Computed values

transition-state theory on r2SCAN+rVV10 (no better than guessing on published processes) run on TiN(111), with a full layer of O in the places of the next N, and H on one O in three versus amorphous SiO2 with 4.1 OH per nm², initial uptake of MoCl5 after the inhibitor (dimethylamino)trimethylsilane (100 Pa; a full layer wherever it stays), precursor at 10 Pa (remark: this method missed its lab check on sticking probabilities; first steps on ideal surfaces, not a film's selectivity; one patch of a glass that a learned potential made; the slab has a lower form; this approach missed its lab check on selectivity; uptake on oxidised TiN is rough) finished: decades of uptake selectivity, oxidised TiN over SiO2, at 250 °C = 16.2